crystal	case	theory	remark	segregation energy from the film's middle (negative if favorable) [eV per Ti]
Pca2_1 ZrO2 (111) slab in vacuum (6 cation layers)	polar axis c, with 1 × (OH⁻ added on the positive face and H⁺ added on the negative face), doped with 1 Ti for Zr per 46 Å² cell, dopants in the outermost cation layer at the polarization's positive face	LDA on r2SCAN+rVV10 geometries	the same calculation in r2SCAN+rVV10 missed its lab check	-0.355